ordered Ge0.25Sn0.75S1.25Te0.75 (space group P3m1) was studied in HSE06+D3(BJ), where its DOS near EF (about ±0.4 eV) equals 0.216 states/eV per atom.

Within PET-OMAD-S (machine-learned potential), Sr2Zn3Al5 (space group P-4m2) (+1.5% (110) biaxial strain) is found to have a cell volume per atom of 21 Å³ per atom.

Within DFT-HSE06, Cu2SrGeS4 (space group I-42m) is found to have a calculated smallest direct gap of 2.111 eV.

Within MACE-MPA-0+D3(BJ) (machine-learned potential), Sr2SiO4 (space group I4/mmm) is found to have a bulk elastic modulus of 139 GPa.